According to ωB97M-V//r²SCAN+rVV10, the reaction Zr* + F* + CH3OH(g) → Zr(OCH3)* + HF(g) at a top Zr atom (originally bonded to already come out onto the surface, 6.4 Å from its site, and has 6 F) on fluorinated m-ZrO2(-111), F areal density 18.0 × 10¹⁴ cm⁻² (with surface reconstruction, 1.33 nm² surface cell) (remark: not checked against measurements; includes a rearrangement of the surface; the surface has many rebuilt forms, and lower ones may exist; the surface is metastable, as it has a lower form) has a reaction energy of ligand uptake of 0.02 eV.
At the RPBE//r²SCAN+rVV10 level, the reaction ZrBr3* + F* + SiBr4(g) → ZrBr4* + SiFBr3(g) at a top Zr atom (originally bonded to 6 F) on β-ZrF4(100) surface (in-plane supercell area: 1.54 nm2) (remark: not checked against measurements; a state may be metastable) shows a reaction energy of ligand uptake of 0.74 eV.
According to HSE06-D3(BJ)//r²SCAN+rVV10, the reaction ZrCl2* + F* + SiCl4(g) → ZrCl3* + SiFCl3(g) at a top Zr atom (originally bonded to 6 F) on amorphous ZrF4 (1.39 nm² cell) (remark: not checked against measurements; a state may be metastable; one site of one small amorphous model) has a reaction energy of ligand uptake of 0.23 eV.
According to HSE06-D3(BJ)//r²SCAN+rVV10, the reaction In(HCOO)2* + HCOOH(g) → In(HCOO)3* + H* (on O) at a top In atom (originally bonded to 5 O) on bare bixbyite In2O3(111) surface (in-plane supercell area: 1.78 nm2) (remark: not checked against measurements; a state may be metastable; the last uptake includes an O atom's return to its site) has a reaction energy of ligand uptake of -0.97 eV.
At the HSE06-D3(BJ)//r²SCAN+rVV10 level, the reaction Al(NMe2)2* + F* + HNMe2(g) → Al(NMe2)3* + HF(g) at a top Al atom (originally bonded to 3 O and 3 F) on fluorinated α-Al2O3(0001), with 15.3 F per nm² (1.37 nm² cell) (remark: not checked against measurements; a state may be metastable; the last uptake includes an O atom's return to its site) shows a reaction energy of ligand uptake of 1.94 eV.
At the RPBE//r²SCAN+rVV10 level, the reaction Zn(CH3)* + F* + CH4(g) → Zn(CH3)2* + HF(g) at a top Zn atom (originally bonded to 5 F) on ZnF2 (110) surface (in-plane supercell area: 1.65 nm2) (remark: not checked against measurements; a state may be metastable) shows a reaction energy of ligand uptake of 2.60 eV.
According to rev-vdW-DF2//r²SCAN+rVV10, the reaction Hf* + F* + HNMe2(g) → Hf(NMe2)* + HF(g) at a top Hf atom (originally bonded to 5 F and 1 O) on amorphous HfO2 surface with an F coverage of 6.7 nm⁻² (in-plane supercell area: 1.19 nm2) (remark: not checked against measurements; one patch of a glass that a learned potential made; the surface is metastable, as it has a lower form) has a reaction energy of ligand uptake of 0.76 eV.
At the HSE06-D3(BJ)//r²SCAN+rVV10 level, the reaction La(hfac)* + F* + Hhfac(g) → La(hfac)2* + HF(g) at a top La atom (originally bonded to 9 F) on LaF3(0001) (1.33 nm² cell) (remark: not checked against measurements; a state may be metastable) shows a reaction energy of ligand uptake of -0.01 eV.
According to rev-vdW-DF2//r²SCAN+rVV10, the reaction Ga(NMe2)* + F* + Ga(NMe2)3(g) → Ga(NMe2)2* + GaF(NMe2)2(g) at a top Ga atom (originally bonded to 3 F and 2 O) on fluorinated β-Ga2O3(010), with 11.6 F per nm² (1.37 nm² cell) (remark: not checked against measurements; a state may be metastable; the surface is metastable, as it has a lower form) has a reaction energy of ligand uptake of -0.30 eV.
According to RPBE//r²SCAN+rVV10, the reaction Ga(OCH3)* + F* + CH3OH(g) → Ga(OCH3)2* + HF(g) at a top Ga atom (originally bonded to 5 F) on (01-12) GaF3 at the fivefold site (in-plane supercell area: 2.01 nm2) (remark: not checked against measurements; a state may be metastable) has a reaction energy of ligand uptake of 0.73 eV.
According to rev-vdW-DF2//r²SCAN+rVV10, the reaction RuCl2(CO)2* + CO(g) → RuCl2(CO)3* at the added Ru atom (originally bonded to 3 Ru) on Ru(0001) with an adatom (1.57 nm² cell) (remark: not checked against measurements; a ligand lies nearer to the terrace than to the adatom; a state may be metastable; its electronic state is in doubt) has a reaction energy of ligand uptake of -1.35 eV.
According to r²SCAN+rVV10, the reaction Al(C2H5)2* + F* + Zn(C2H5)2(g) → Al(C2H5)3* + ZnF(C2H5)(g) at a top Al atom (originally bonded to 5 F) on α-AlF3(01-12) at the pentacoordinated surface site (in-plane supercell area: 1.92 nm2) (remark: not checked against measurements; a state may be metastable) has a reaction energy of ligand uptake of 1.35 eV.